At the LAK on r2SCAN geometries level, a Zn atom (bonded to 6 O; 3.34 Å from the defect) at an O vacancy (charge +2; the missing O was bonded to 2 In and 2 Ga; nearest metals Ga at 2.2 Å, In at 2.3 Å, Ga at 2.3 Å, In at 2.7 Å and Zn at 3.0 Å) in amorphous InGaZnO4 (remark: such values missed their lab check; a learned potential made the glass; includes a lasting rearrangement of the glass) shows a quadrupole coupling C_Q of ⁶⁷Zn of -12.7 MHz.

According to HSE06 on r2SCAN+rVV10 geometries, wurtzite AlN alloyed with Ca and Si at 16.7% and 16.7% of the cation sites, respectively (zero stress, one Al32Ca8Si8N48 special quasirandom structure (SQS)) (remark: this method missed its lab check) has a computed band gap (counting any defect levels) of 3.68 eV.

According to r2SCAN+rVV10, Pca2₁ HfO2 with 3.12% Sn on the cation sites (stress-free, single Hf31SnO64 special quasirandom structure, collective polarization reversal through the Pbcm intermediate with oxygen crossing the cation planes) (remark: not checked against measurements) has a switching barrier of 167.1 meV per formula unit, an energy of the reversed state relative to the start, with the dopants left in place of 0.1 meV per formula unit and a spontaneous polarization (half the charge switched along c) of 68.7 μC/cm².

At the r²SCAN level, an O atom (bonded to 2 In and 2 Zn; 2.56 Å from the defect) at an O vacancy holding two H (charge +2; as one H on metal and a hydroxyl; the missing O was bonded to 1 In, 1 Ga and 2 Zn; nearest metals In at 1.8 Å, Zn at 2.0 Å, Zn at 2.2 Å, Ga at 2.4 Å and Zn at 3.6 Å) in amorphous In-Ga-Zn-O (In:Ga:Zn = 2:1:1) (remark: not checked against measurements; a learned potential made the glass; without the cell's charged background, about 0.2 eV higher per unit of positive charge; with the core hole its sign may differ) shows an initial-state O 1s binding-energy shift (relative to its element's mean in the defect-free film) of 0.26 eV and an initial-state O 1s binding-energy shift (relative to the same atom without the defect) of 0.39 eV.

According to r2SCAN-D4/SMD//B3LYP-D4 with 12 explicit outer waters, the aqueous equilibrium [Au(OH)(H2O)3]²⁺ ⇌ [Au(OH)2(H2O)2]⁺ + H⁺ (remark: the same calculation in ωB97M-V/SMD missed its lab check; the method's mean absolute error on like measurements is 2.6 log units) has a pKa at 25 °C of -3.2.

According to HSE06 + transition-state theory with a kT/h prefactor, a •N≡Ga3 center near the SiO2 interface with polar GaN surfaces (0.8 Å into the GaN from interface 2, the N face, (000-1), of GaN against SiO2, total charge 0, reaction: N• + H2 → N-H + H) (remark: one path at one site in one model; a higher saddle may be missing; not checked against measurements) has a log10 of the zero-point-corrected forward rate per second (at 125 °C) of 3.9, a log10 of the zero-point-corrected forward rate per second (at 400 °C) of 7.8, a log10 of the zero-point-corrected reverse rate per second (at 125 °C) of -1.7 and a log10 of the zero-point-corrected reverse rate per second (at 400 °C) of 4.5.

At the RPBE//PBE0-D3(BJ) level, the gas-phase reaction BH2I → BI + H2 (remark: not checked against measurements) shows a reaction enthalpy at 298 K of 266.4 kJ/mol.

According to r2SCAN+rVV10, the removal of one surface atom as MoS(g) on S-covered Mo(110) at a coverage of 14.3 S atoms/nm², starting from the clean surface (0.84 nm² slab cell) (remark: not checked against measurements; a rebuilt layer, which a real surface needn't reach; an upper bound) has a removal energy (at the easiest site found, with any ligands taken from the surface) of 6.01 eV.

At the PBE0-D3(BJ) level, the gas-phase reaction Ti(OMe)4(NCMe) → Ti(OMe)4 + MeCN (NCMe: acetonitrile) (remark: a ligand is only loosely held) shows a Ti-N distance to the leaving ligand in the reactant of 4.017 Å, a total Wiberg-Mayer bond order to the leaving ligand of 0.00, a Bader charge on the leaving ligand in the reactant of -0.01 e and an electronic dissociation energy to unrelaxed fragments of 33 kJ/mol.

According to HSE06, O on N's site next to interstitial O in beta-Si3N4 (P63/m) (in its lowest form at each charge) (remark: the supercell may bias an open shell's anisotropy; not checked against measurements) has a change in formation energy at a hydrostatic volume change of -1.5% (charge 0) of 70 meV, a change in formation energy at a hydrostatic volume change of +1.5% (charge 0) of -77 meV, a change in formation energy at -2% biaxial strain in the (001) plane (charge 0) of 241 meV, a change in formation energy at +2% biaxial strain in the (001) plane (charge 0) of -336 meV, a change in formation energy at -1% strain under uniaxial stress along [100] in the most favourable orientation (charge 0) of 35 meV and a change in formation energy at +1% strain under uniaxial stress along [100] in the most favourable orientation (charge 0) of -62 meV.

At the PBEsol on r2SCAN geometries level, Zn-site Li at the (111) ISF in zinc telluride ZnTe (F-43m, cubic) (net charge -1 e) (remark: not checked against measurements) shows a segregation energy (on the site nearest the fault plane, negative if bound, from the side of the polar fault on which the guest's energy is lower) of 0.000 eV.

At the r2SCAN+rVV10 + transition-state theory with a kT/h prefactor level, a Ge dangling bond back-bonded to three Si atoms near the SiO2/relaxed Si0.75Ge0.25(001) interface (0.5 Å into the Si0.75Ge0.25 from interface 2, total charge 0, reaction: Ge• + H2 → Ge-H + H) (remark: one path at one site in one model; the released atom ends up bonded, not free; the same calculation in HSE06 missed its lab check) shows a log10 of the zero-point-corrected reverse rate per second (at 125 °C) of 3.2 and a log10 of the zero-point-corrected reverse rate per second (at 400 °C) of 7.4.